Computed values

NiSe (P42/mnm) / DFT-LDA (remark: doubtful: it includes the strain energy of another functional's geometry) / formation energy: -0.3 eV/atom; vs experimental value: NiSe (phase not stated): formation enthalpy = -14.1 kcal/mol (298 K)
WTi4 (No. 11) / HSE06 hybrid DFT (remark: doubtful: it includes the strain energy of another functional's geometry) / formation energy: 0.1 eV/atom
BaPdInSn2 (I4mm) / DFT-LDA (remark: doubtful: it includes the strain energy of another functional's geometry) / formation energy: -0.7 eV/atom
Ba2AuN (R-3m) / r2SCAN meta-GGA / formation energy: -0.7 eV/atom
CaBaTe4 (No. 125) / DFT-LDA (remark: doubtful: it includes the strain energy of another functional's geometry) / formation energy: -1.2 eV/atom
ZnFeLa2C (No. 123) / DFT (PBEsol) / formation energy: -0.2 eV/atom
Sn5Pd2La4 (No. 12) / SOGGA (remark: doubtful: it includes the strain energy of another functional's geometry) / formation energy: -0.9 eV/atom
NiHfGe2 (No. 129) / r2SCAN meta-GGA / formation energy: -0.5 eV/atom
BiAs7Se12 (No. 6) / DFT-LDA (remark: doubtful: it includes the strain energy of another functional's geometry) / formation energy: -0.1 eV/atom
SnPb2CaS4 (No. 10) / mBEEF / formation energy: -0.9 eV/atom
AlZn2Au4Mg (No. 166) / DFT (PBEsol) / formation energy: -0.4 eV/atom
Pd2WHfSi2 (No. 31) / optB86b-vdW (remark: doubtful: it includes the strain energy of another functional's geometry) / formation energy: -0.6 eV/atom
Al3AuSc2 (No. 194) / BEEF-vdW (remark: doubtful: it includes the strain energy of another functional's geometry) / formation energy: -0.6 eV/atom
Al4Au2PtPdCa2 (No. 38) / DFT (PBEsol) / formation energy: -0.8 eV/atom
Ga3AlCa2B4O14 (No. 146) / SCAN (remark: doubtful: it includes the strain energy of another functional's geometry) / formation energy: -2.7 eV/atom
MnRh5Cu2 (I4/mmm) / HSE06 hybrid DFT (remark: doubtful: it includes the strain energy of another functional's geometry) / formation energy: 0.0 eV/atom